tetragonal Al$_5$P$_4$Sb (I$\bar{4}$m2) by r2SCAN meta-GGA (remark: doubtful) => m$_e$* 0.36 m_0
rhombohedral YKSSe (R3m) by TASK => m$_e$* 0.63 m_0